DFT results

the gas-phase reaction PbBr → Pb + Br was studied in PBE0-D3(BJ) (remark: spin-orbit coupling is treated only roughly), where its reactant Pb-Br distance to the leaving group equals 2.600 Å, its Σ(Wiberg-Mayer bond orders) to the leaving ligand equals 1.06, its k_rel (relaxed force constant) of the bond undergoing dissociation equals 152 N/m, its QTAIM charge of the leaving ligand in the reactant equals -0.54 e and its D_e to unrelaxed fragments equals 336 kJ mol⁻¹.